crystal & symmetry & case & method & remark & net magnetic moment μ [Bohr magnetons per atom] \\
\hline
AlF$_{9}$FeGa & P3m1 & - & HSE03 & - & 0.42 \\
1T-chromium ditelluride & P-3m1 & 2D form, 2L & r2SCAN+rVV10 & - & 0.86 \\
CdI2-type FeBr2 & P-3m1 & sheet, 1 layer & rVV10 & - & 1.33 \\
CoNiPd$_{2}$ & P-6m2 & - & WC & - & 0.82 \\
Heusler GeMnNi$_{2}$ & - & (110) face, 6.2 Å slab & LDA & - & 1.11 \\
RuFe2Ni & P4/mmm & (110) surface, 4.2 Å film & PBEsol & doubtful: the cells may differ in a second way, such as a distortion that only some of them made, so their differences needn't come from the stated change & 1.41 \\
L12 Fe3Pt & Pm-3m & (111) surface, 4.3 Å film & r2SCAN & - & 2.46 \\
B$_{4}$FeNi$_{3}$ & Amm2 & (010) face, 5.7 Å slab & PBEsol & - & 0.13 \\